Calculated properties

At the r²SCAN+rVV10 level, tetrakis(dimethylamido)hafnium adsorbed on a full inhibitor layer of 1,3-diisopropylimidazol-2-ylidene (bound by IiPr → IiPr*; 1.3 per nm²) on bare Cu(111) (1.48 nm² cell) shows a closest H···Cu contact, H of the molecule to Cu of the surface of 2.82 Å, a height of the precursor Hf atom above the topmost heavy atom of the undisturbed layer of 1.1 Å and a Q_Bader(adsorbate) of -0.05 e.